DFT results

Q: What does r2SCAN ΔSCF on r2SCAN+rVV10 geometries give for an N atom (bonded to 2 C and Ta) of intact adsorbed Ta(NtBu)(NEt2)3 on clean (0001) face of Al<sub>2</sub>O<sub>3</sub> in the alpha phase (adsorbed at an areal density of 0.73/nm²) (remark: its lab check passed, but had no case like this; partly dissociated, with a bond stretched by over 18%)?
A: The N 1s binding energy (referenced to the vacuum level of the adsorbate-free surface, calibrated to one measured line) is 403.21 eV.

Task: estimate the DFT (r2SCAN) result for an O atom (bonded to 3 In and 1 Ga; 2.46 Å from the defect) at an O vacancy (charge 0; the missing O was bonded to 2 In and 2 Ga; nearest metals Ga at 1.5 Å, Ga at 1.7 Å, In at 2.5 Å, In at 2.7 Å and In at 3.6 Å) in amorphous In-Ga oxide (In:Ga = 3:1) (remark: such values missed their lab check; a learned potential made the glass).
Answer: C_Q (e²qQ/h) of ¹⁷O -2.15 MHz and EFG tensor asymmetry 0.63

Q: What does harmonic transition-state theory on optB88-vdW//rev-vdW-DF2 give for the AlI<sub>3</sub>* → AlI<sub>2</sub>* + I* step on Al/Sc-terminated Al<sub>3</sub>Sc(111) carrying 2.5 preadsorbed acetylacetonate (acac) ligands per nm² (2.03 nm² cell, acac: acetylacetonate) (remark: the same calculation in rev-vdW-DF2 missed its lab check on clean surfaces' barriers; the layer rearranges into a higher form than its reference, and a lower one may exist; any barrier to entering the layer is left out; may be too fast, as any rise to the separated fragments isn't counted)?
A: The log10(s<sub>r</sub>) at 300 °C, with s<sub>r</sub> the reactive sticking coefficient without blocking by the layer is 0.0.

Task: estimate the r2SCAN-D4//ωB97X-D3(BJ) result for the gas-phase abstraction Ru(cymene)(tmm) + F → Ru(cyclo[C(C(CH3)2)CHCHC(CH3)CHCH])(tmm) + HF (cymene: p-cymene, tmm: trimethylenemethane) (remark: the same calculation in ωB97M-V missed its lab check on activation energies).
Answer: Δ‡H at 298 K (doublet PES, referenced to separated reactants) -186.5 kJ mol⁻¹

Q: What does DFT (r2SCAN) give for hafnium at the Σ5 (001) twist grain boundary in face-centered cubic copper (replacing Cu at the most compressed boundary site, coverage of one solute atom per 0.64 nm²) (remark: this method missed its lab check; may depend strongly on the coverage)?
A: The segregation energy from substitutional solution in bulk copper (negative when the solute is bound) is -0.75 eV.

Q: What does PBE0-D3(BJ)/SMD//B3LYP-D4 give for the acid hydrolysis of the P-O bond in PH(O)(OCH<sub>2</sub>CH<sub>3</sub>)-OCH<sub>2</sub>CH<sub>3</sub> by aqueous H<sub>3</sub>O⁺ (3 extra explicit H2O, [etchant] = 1 M, associative pathway) (remark: this method missed its lab check; probably too high, as the hydronium must stay beside the bond)?
A: The first transition-state Gibbs energy referenced to infinitely separated reactants (phosphorus–oxygen bond formation and 2 hydrogen transfers, 25 °C) is 119.3 kJ mol⁻¹ and the ΔG of the product complex vs. separated reactants (25 °C) is 13.5 kJ mol⁻¹.

Q: What does optB88-vdW//rev-vdW-DF2 give for the reaction SiHCl3* → SiHCl2* + Cl* on Si-terminated NiSi2(111) precovered with 8.7 Cl per nm² (1.15 nm² cell) (remark: the same calculation in rev-vdW-DF2 missed its lab check on clean surfaces' barriers; the barrier may be too high, as the path starts above the reactants' lowest state; the surface itself rearranges; the layer rearranges into a higher form than its reference, and a lower one may exist; it binds differently on the clean surface)?
A: The difference in gas-referenced transition-state energy between the covered and clean surfaces (covered − clean) is 2.46 eV.

Q: What does r2SCAN-D4/SMD//B3LYP-D4 give for the reaction of the OH⁻ anion with Si(OH)<sub>3</sub>–OSiH<sub>3</sub> (model compound for SiO<sub>2</sub>) that cleaves the Si–O linkage in water (6 extra explicit H2O, [etchant] = 1 M, associative pathway) (remark: this method missed its lab check; the change with temperature is unreliable)?
A: The common logarithm of the transition-state theory (TST) rate per bond per second in 1 molar etchant at 80 °C is 4.4.